First-principles data

Crystal & Symmetry & Case & Theory & Result \\
\hline
MgCd4S5 & R3m & (11-20) surface, 4.1 Å film & HSE06 & calculated smallest direct gap 3.336 eV \\
V2AgO6 & P-1 & (1 0 0) facet, 13.8 Å thick film & PBEsol & surface energy 0.41 J/m² \\